First-principles data

Compound, Symmetry, Functional, Result
monoclinic V2Ni8Rh, "C2/m, #12", DFT-r2SCAN, magnetisation μ0M 0.26 T; DOS spin polarization at EF -30 %
monoclinic Na2LiPt2O6, "C2/m, #12", DFT-r2SCAN, magnetisation μ0M 0.087 T; DOS spin polarization at EF -84 %
tetragonal MnAu4Bi, "P4/mmm, #123", DFT-r2SCAN, magnetisation μ0M 0.44 T; DOS spin polarization at EF -7 %
monoclinic Cs2PuCl4F2, "C2/m, #12", r2SCAN+U, magnetisation μ0M 0.17 T